Within r²SCAN, the (101) surface plane of TiNbN2 (No. 12) is found to have a WF of 2.9 eV. Pr3SmPd2Sn2O14 (No. 25) was studied in r²SCAN (remark: 4f moments left out), where its net magnetization equals 0.0 μB per atom. CaIrO4 (P21) was studied in r²SCAN, where its density equals 6.71 g/cm³, its decomposition energy (negative if stable) equals 55 meV per atom, its cohesive energy per atom equals 5.02 eV/atom and its electronic DOS g(E_F) equals 0.14 per eV per atom. RbBa7Sc4Nb4O24 (P-4m2) was studied in r²SCAN, where its E_form equals -3.3 eV/atom. KIr8Ga6Bi2 (No. 123) was studied in r²SCAN, where its shear modulus μ equals 44 GPa and its Young's modulus equals 112 GPa. B20 CoGe (No. 198) was studied in r²SCAN, where its bulk modulus B_0 equals 154 GPa. Cu2MgTiO4 (No. 12) was studied in r²SCAN, where its cell volume per atom equals 11 Å^3/atom. K2W6Se3S3 (No. 147) was studied in r2SCAN+rVV10, where its net magnetization equals 0.0 μB per atom.